Simulation summary

bare (110) surface of RuAl, ordered monolayer of the phosphonic acid C12H11O3P (R-PO(OH)2 → RPO3H* + ½ H2, R = biphenyl-4-yl), coverage 3.19 molecules nm⁻², 2 per surface cell; rev-vdW-DF2 (remark: this kind of calculation missed its lab check; r2SCAN+rVV10's magnetism here may be an artefact); molecular layer thickness, taken as the vertical distance from the uncoated surface's top atom to the layer's top atom, H not counted 9.4 angstrom
bare (110) surface of RuO₂, ordered monolayer of the carboxylic acid C7H6O2 (R-COOH → RCOO* + H*, R = phenyl, H* on a surface anion), coverage 2.55 molecules nm⁻², 1 per surface cell; rev-vdW-DF2 (remark: this kind of calculation missed its lab check; r2SCAN+rVV10's magnetism here may be an artefact; without spin, though the layer may be magnetic); molecular layer thickness, taken as the vertical distance from the uncoated surface's top atom to the layer's top atom, H not counted 5.5 angstrom
(111) face of bare silver, ordered monolayer of the phosphonic acid C6H2F5O3P (R-PO(OH)2 → RPO3H* + ½ H2, R = pentafluorophenyl), coverage 2.78 molecules nm⁻², 1 per surface cell; rev-vdW-DF2 (remark: this kind of calculation missed its lab check); molecular layer thickness, taken as the vertical distance from the uncoated surface's top atom to the layer's top atom, H not counted 7.8 angstrom
bare tetragonal SrTiO3(001), SrO-ended, ordered monolayer of the carboxylic acid C7H6O2 (R-COOH → RCOO* + H*, R = phenyl, H* on a surface anion), 4.95 molecules per nm², 3 per cell; rev-vdW-DF2 (remark: this kind of calculation missed its lab check); molecular layer thickness, taken as the vertical distance from the uncoated surface's top atom to the layer's top atom, H not counted 6.8 angstrom
bare Al(111), ordered monolayer of the carboxylic acid C13H10O2 (R-COOH → RCOO* + ½ H2, R = biphenyl-4-yl), 4.84 molecules per nm², 2 per cell; rev-vdW-DF2 (remark: this kind of calculation missed its lab check); molecular layer thickness, taken as the vertical distance from the uncoated surface's top atom to the layer's top atom, H not counted 11.1 angstrom
bare (100) surface of TiN, ordered monolayer of the carboxylic acid C8H8O2 (R-COOH → RCOO* + ½ H2, R = benzyl), coverage 3.74 molecules nm⁻², 1 per surface cell; rev-vdW-DF2 (remark: this kind of calculation missed its lab check); molecular layer thickness, taken as the vertical distance from the uncoated surface's top atom to the layer's top atom, H not counted 7.0 angstrom
bare WC(0001), ending in W, ordered monolayer of the carboxylic acid C5H10O2 (R-COOH → RCOO* + ½ H2, R = butyl), coverage 3.9 molecules nm⁻², 2 per surface cell; rev-vdW-DF2 (remark: this kind of calculation missed its lab check; a carboxylate has bent over, and binds through its carbon too); molecular layer thickness, taken as the vertical distance from the uncoated surface's top atom to the layer's top atom, H not counted 5.5 angstrom
bare Ir(111), ordered monolayer of the alcohol C8H18O (R-OH → RO* + ½ H2, R = octyl), 4.49 molecules per nm², 2 per cell; rev-vdW-DF2 (remark: this kind of calculation missed its lab check); molecular layer thickness, taken as the vertical distance from the uncoated surface's top atom to the layer's top atom, H not counted 9.8 angstrom